First-principles data

Ti2GeO6 [C222]
functional: rSCAN
remark: doubtful: it includes the strain energy of another functional's geometry
energy of mixing from TiO2 and GeO2 in the P6222 structure: -17.42 meV/atom